DFT results

At the r2SCAN+rVV10 level, the band of the antisymmetric C-H stretch of CH3 bonded to O (the higher in wavenumber of 2 such; 3 modes per cell) at the reacting site after the step O-H* + O-Hf(OMe)3* → (O)2Hf(OMe)2* + MeOH (earlier: Hf(OMe)4 monomer binds at O-H and loses OMe as MeOH) on amorphous SiO2 with 4.1 OH per nm² (1.5 nm² cell) (remark: one small patch, and a learned potential made the glass; the product may have lower forms) shows a mean bond distance of the stretching bonds of 1.094 angstrom and a Cartesian force constant of the bonded pair projected onto the bond axis of 29.4 eV/Å².